Simulation summary

| Crystal | System | Method | Remark | Areal density of contacts from the film's Nb to the electrode's Sr [per nm²] | Shortest length of contacts from the film's Nb to the electrode's Sr [Å] | Mean length of contacts from the film's Nb to the electrode's Sr [Å] |
|---|---|---|---|---|---|---|
| a shorted capacitor of tetragonal (P4mm) PbTiO3 (001) between SrO-ended SrRuO3(001) electrodes | 17 cation planes thick, ending in TiO2, cubic perovskite SrRuO3 strained to fit the film, abrupt single-domain model, with Nb in place of all the outermost cations at its top interface, polarized away from the top interface, reached by spontaneous reversal from the opposite polarity, at the interface that the polarization points away from | r2SCAN+rVV10 | not checked against measurements; the film reconstructed here | 26.6 | 3.51 | 3.51 |